Within DFT-HSE06, sulfur on the carbon site neighboring vanadium on the silicon site in 4H-silicon carbide (4H polytype, q = 0, S = 3/2, kk configuration on C and Si sites, near-Cs symmetry) is found to have a net spin on all the C atoms of 0.27 electrons, a net spin on all the S atoms of 0.07 electrons, a net spin on all the Si atoms of 0.39 electrons and a net spin on all the V atoms of 2.27 electrons.
Strontium on the gallium site (Sr_Ga) in β-gallium oxide (0 charge state, spin-1/2, at the Ga site with 6 O neighbors at an average distance of 2.00 Å, near-C1 symmetry) was studied in PBEsol on HSE06 geometries (remark: a lower, rearranged state exists), where its net spin on all the Ga atoms equals -0.01 electrons, its net spin on all the O atoms equals 0.99 electrons and its net spin on all the Sr atoms equals 0.01 electrons.
Within CCSD(T)//ωB97X-D3(BJ), the gas-phase dissociative electron attachment e⁻ + Ge(NHMe)(NEtMe) → Ge(NHMe) + NEtMe⁻ (remark: not checked against measurements) is found to have a thermochemical threshold energy at 0 K of 2.49 eV.
electron-impact ion-pair formation from gas-phase SiH(NiPr2) giving Si(NiPr2)⁺ and H⁻ was studied in CCSD(T)//ωB97X-D3(BJ) (remark: not checked against measurements), where its thermochemical threshold energy at 0 K equals 8.40 eV.
The recoil ejection of Cl from the surface of beta-Si3N4(0001) covered with 6.0 NH2 and 6.0 NH per square nanometre, then with 0.7 HCl per square nanometre added (kick along the outward normal to the Cl atom, which has no covalent bonds to the surface and is outermost, 1.50 nm² cell at 0 K) was studied in DFT-r2SCAN, where its Bader charge of the kicked Cl (before the kick) equals -0.78 e.
Within r²SCAN+rVV10//rev-vdW-DF2, the surface reaction Mo(HBr)NBr3(ads) → MoNBr3(ads) + HBr(ads) on Mo/N-terminated β-Mo2N(001) (remark: the same calculation in rev-vdW-DF2 missed its lab check; the program warned about an electronic state; no saddle was found on the path) is found to have an energy of the proposed path's top above the adsorbed reactant of 0.44 eV.
Within PW6B95-D3(BJ)//ωB97X-D3(BJ), an intermediate minimum on the potential energy surface for the gas-phase ligand exchange NiCl2 + Ga(CH3)3 → Ni(CH3)Cl + Ga(CH3)2Cl (S = 1, with both the original and the newly formed bonds) (remark: not checked against measurements) is found to have an enthalpy at 298 K relative to the separated reactants of -91.3 kJ/mol.
A C atom (bonded to 3 H and O) of intact adsorbed MeOH on clean Si(111)(2×2), adatom–rest-atom model (adsorbed at an areal density of 0.65/nm²) was studied in HSE06 ΔSCF on r²SCAN+rVV10 geometries (remark: not checked against measurements; the real surface's full reconstruction is left out; less sure, as electrons probably drifted into a level that the hole pulls down), where its core-level C 1s binding-energy shift (relative to C bonded to 3 H and O in gaseous MeOH) equals 0.10 eV.